Calculated properties

We ran r2SCAN with the coupling to phonons on ZrTi3N4 (Pm-3m) and found that its γ (r2SCAN, with SOC correction if any) is 15.16 mJ/(mol K²).

When NaHg2In2 (I4/mmm) is calculated with r²SCAN, the volume per atom is 27.1 Å³ per atom.